Calculated properties

cubic ZrNH (No. 216) was studied in AFQMC, where its bulk modulus equals 206 GPa.